formula; theory; remark; maximum zone-center phonon frequency (no LO-TO splitting) [cm-1]
tetragonal scheelite LuNbO₄; DFT (PBEsol); without LO-TO splitting; 782